Simulation summary

formula	symmetry	case	method	result
KAuSe2	Immm, no. 71	-	r2SCAN	D_calc 5.84 g/cc; E_compound − E_competing phases 95 meV per atom; crystal binding energy relative to isolated atoms 2.94 eV atom⁻¹
HgZn4S5	I-4, no. 82	-	HSE06	calculated minimum direct band gap 2.62 eV
AgMnCl3	Pm-3m, no. 221	-	r2SCAN+U	atomic volume 23.9 Å3/atom
CuCr2O7 (copper(II) dichromate)	P1, no. 1	element: Li	r2SCAN+U	average binding energy of interstitial Li 3.96 eV atom⁻¹; mean lithium intercalation potential 3.96 V; volumetric swelling on lithium uptake -4.8 %; lithium uptake in atoms per formula unit 1; decomposition energy after filling with lithium (negative if stable) 38 meV per atom
Li3BiF6	Cmc21, no. 36	-	r2SCAN	net magnetization 0.00 μB per atom
MgMo6S8	R-3, no. 148	-	PBE	formation enthalpy -0.77 eV atom⁻¹
CsMnFeSe3	C2221	-	r2SCAN	atomic volume 30.0 Å3/atom
NiPtF6	R-3, no. 148	-	PBE	formation enthalpy -1.50 eV atom⁻¹
NbV2B6	P6/mmm	-	r2SCAN	net magnetization 0.00 μB per atom
KGe2V3O9	Cmcm, no. 63	-	r2SCAN+U	D_calc 3.91 g/cc; E_compound − E_competing phases -12 meV per atom
RbBi2F7	P-3m1, no. 164	-	r2SCAN	net magnetization 0.00 μB per atom
Ta4BeB7	Cmm2, no. 35	-	r2SCAN	calculated band gap 0.00 eV